We ran r2SCAN+rVV10 on ScSbN (No. 51) and found that its theoretical density is 5.57 g/cm³, its formation energy with respect to competing phases is 49 meV/atom, its cohesive energy of the solid is 5.39 eV per atom and its total DOS at the Fermi energy is 0.07 per eV per atom.
When MoCa3O5 (No. 15) is calculated with DFT-r2SCAN, the theoretical density is 4.20 g/cm³, the formation energy with respect to competing phases is 108 meV/atom and the cohesive energy of the solid is 5.69 eV per atom.
When Sr2FeGaAsO3 (P4/nmm) is calculated with DFT-r2SCAN, the theoretical density is 5.73 g/cm³, the formation energy with respect to competing phases is -7 meV/atom, the cohesive energy of the solid is 4.87 eV per atom and the total DOS at the Fermi energy is 0.05 per eV per atom.
We ran DFT-r2SCAN on WRb4S5 (No. 11) and found that its theoretical density is 3.20 g/cm³, its formation energy with respect to competing phases is 42 meV/atom and its cohesive energy of the solid is 3.71 eV per atom.
We ran r2SCAN+rVV10 on CuNiFeKrS4 (C2/m) and found that its theoretical density is 4.09 g/cm³, its formation energy with respect to competing phases is 91 meV/atom, its cohesive energy of the solid is 3.65 eV per atom and its total DOS at the Fermi energy is 0.35 per eV per atom.
When Ga3RhP2 (No. 36) (NSP calculation) is calculated with r2SCAN+rVV10, the theoretical density is 5.74 g/cm³, the cohesive energy of the solid is 4.21 eV per atom and the total DOS at the Fermi energy is 0.115 per eV per atom.
We ran r2SCAN+U on SrMn3O4 (I-42m) and found that its theoretical density is 4.74 g/cm³ and its formation energy with respect to competing phases is 76 meV/atom.
When CuCrO5As (No. 15) is calculated with DFT-r2SCAN, the theoretical density is 5.03 g/cm³ and the cohesive energy of the solid is 4.57 eV per atom.
We ran r2SCAN+U on CrFe2Ni3O7F (No. 74) and found that its theoretical density is 5.31 g/cm³ and its formation energy with respect to competing phases is 48 meV/atom.
We ran DFT-r2SCAN on Mo2YN5 (No. 55) and found that its theoretical density is 5.83 g/cm³, its formation energy with respect to competing phases is 164 meV/atom and its cohesive energy of the solid is 5.61 eV per atom.
We ran DFT-r2SCAN on SnLa2BaTe2 (No. 59) and found that its theoretical density is 5.73 g/cm³, its formation energy with respect to competing phases is 36 meV/atom, its cohesive energy of the solid is 4.58 eV per atom and its total DOS at the Fermi energy is 0.07 per eV per atom.
We ran DFT-r2SCAN on RuNiBa2Te6 (No. 10) and found that its theoretical density is 6.13 g/cm³, its cohesive energy of the solid is 3.82 eV per atom and its total DOS at the Fermi energy is 0.298 per eV per atom.
We ran DFT-r2SCAN on Ga2FeMn (No. 59) and found that its theoretical density is 7.73 g/cm³, its formation energy with respect to competing phases is 49 meV/atom, its cohesive energy of the solid is 3.52 eV per atom and its total DOS at the Fermi energy is 0.38 per eV per atom.
When SnZnO (No. 8) is calculated with r2SCAN+rVV10, the theoretical density is 6.41 g/cm³, the formation energy with respect to competing phases is 124 meV/atom, the cohesive energy of the solid is 3.65 eV per atom and the total DOS at the Fermi energy is 0.16 per eV per atom.
We ran r2SCAN+U on Cr6Al13Li9O30 (No. 10) and found that its theoretical density is 3.78 g/cm³.
When Cd2OTe (No. 122) is calculated with DFT-r2SCAN, the theoretical density is 6.43 g/cm³, the formation energy with respect to competing phases is 125 meV/atom and the cohesive energy of the solid is 2.60 eV per atom.
When Hf2O6Te (No. 14) is calculated with r2SCAN+rVV10, the theoretical density is 8.79 g/cm³, the formation energy with respect to competing phases is 74 meV/atom and the cohesive energy of the solid is 6.55 eV per atom.
When Sn3O2 (No. 10) is calculated with r2SCAN+rVV10, the theoretical density is 7.13 g/cm³, the formation energy with respect to competing phases is 87 meV/atom, the cohesive energy of the solid is 4.30 eV per atom and the total DOS at the Fermi energy is 0.19 per eV per atom.
When Ni2Cu3Bi3 (Cmcm) is calculated with r2SCAN+rVV10, the theoretical density is 11.26 g/cm³, the formation energy with respect to competing phases is 197 meV/atom, the cohesive energy of the solid is 3.54 eV per atom and the total DOS at the Fermi energy is 0.47 per eV per atom.
When GaMo3C2 (No. 187) is calculated with DFT-r2SCAN, the theoretical density is 8.73 g/cm³.
We ran DFT-r2SCAN on Mn5Ta4Li6H30 (No. 82) and found that its theoretical density is 6.03 g/cm³, its formation energy with respect to competing phases is -22 meV/atom, its cohesive energy of the solid is 3.06 eV per atom and its total DOS at the Fermi energy is 0.10 per eV per atom.
We ran DFT-r2SCAN on CrMn2Co3B3 (Pmma) and found that its theoretical density is 7.41 g/cm³, its formation energy with respect to competing phases is 25 meV/atom, its cohesive energy of the solid is 5.06 eV per atom and its total DOS at the Fermi energy is 0.46 per eV per atom.
We ran DFT-r2SCAN on NiTi2B3 (No. 47) and found that its theoretical density is 5.47 g/cm³, its formation energy with respect to competing phases is 23 meV/atom, its cohesive energy of the solid is 6.36 eV per atom and its total DOS at the Fermi energy is 0.32 per eV per atom.
We ran DFT-r2SCAN on RbPO3 (No. 63) and found that its theoretical density is 2.91 g/cm³, its formation energy with respect to competing phases is 67 meV/atom and its cohesive energy of the solid is 4.91 eV per atom.
When CdTe (Pbca) is calculated with r2SCAN+rVV10, the theoretical density is 5.68 g/cm³, the formation energy with respect to competing phases is 53 meV/atom and the cohesive energy of the solid is 2.36 eV per atom. When CdTe (zincblende, F-43m) is measured, the density is 5.87 g/cm³ and the cohesive energy is 2.08 eV per atom.
When SnAlAsO4 (No. 1) is calculated with r2SCAN+rVV10, the theoretical density is 5.25 g/cm³, the formation energy with respect to competing phases is 131 meV/atom and the cohesive energy of the solid is 5.16 eV per atom.
We ran DFT-r2SCAN on PtHf4Si5 (No. 2) and found that its theoretical density is 10.63 g/cm³, its formation energy with respect to competing phases is 69 meV/atom, its cohesive energy of the solid is 6.24 eV per atom and its total DOS at the Fermi energy is 0.33 per eV per atom.
When Li4SeO5 (No. 87) is calculated with DFT-r2SCAN, the theoretical density is 3.67 g/cm³, the formation energy with respect to competing phases is 81 meV/atom and the cohesive energy of the solid is 3.95 eV per atom.
When CrAgF7 (No. 12) is calculated with r2SCAN+U+rVV10, the theoretical density is 3.69 g/cm³ and the formation energy with respect to competing phases is 33 meV/atom.
When V4La3O12 (No. 11) is calculated with DFT-r2SCAN, the theoretical density is 5.95 g/cm³, the formation energy with respect to competing phases is 46 meV/atom, the cohesive energy of the solid is 6.56 eV per atom and the total DOS at the Fermi energy is 0.08 per eV per atom.
We ran r2SCAN+rVV10 on Pd2Ir2S5 (R-3m) and found that its theoretical density is 8.58 g/cm³, its formation energy with respect to competing phases is 200 meV/atom, its cohesive energy of the solid is 4.68 eV per atom and its total DOS at the Fermi energy is 0.43 per eV per atom.
When NbO(PO4) (Pnma) is calculated with DFT-r2SCAN, the theoretical density is 3.69 g/cm³, the formation energy with respect to competing phases is 11 meV/atom and the cohesive energy of the solid is 6.12 eV per atom.